orthorhombic LaFeO₃ by UppASD on a fit to orders in HSE06 -> Néel temperature that the spin dynamics takes 779 K, frequency of the highest magnons at 300 K 17.8 THz, width of the highest magnons' line at 300 K 1.3 THz